r²SCAN+rVV10 gives In2AgAsTe2 (I-4m2) (temperature: 300 K) a cutoff frequency for 50% of the phonon heat transport in 100 nm grains of 40 cm^-1 and a cutoff frequency for 90% of the phonon heat transport in 100 nm grains of 89 cm^-1.

DFT-r2SCAN predicts that La3BiO3 (C2/m) (at 300 K) has a cutoff frequency for 50% of the phonon heat transport in 100 nm grains of 50 cm^-1 and a cutoff frequency for 90% of the phonon heat transport in 100 nm grains of 150 cm^-1.

r²SCAN+U gives defect antifluorite CoLi<sub>6</sub>O<sub>4</sub> (at T = 300 K) a cutoff frequency for 50% of the phonon heat transport in 100 nm grains of 105 cm^-1 and a cutoff frequency for 90% of the phonon heat transport in 100 nm grains of 350 cm^-1.

r²SCAN+rVV10 gives matlockite-type BaIF (P4/nmm) (at 300 K) a cutoff frequency for 50% of the phonon heat transport in 100 nm grains of 60 cm^-1 and a cutoff frequency for 90% of the phonon heat transport in 100 nm grains of 95 cm^-1.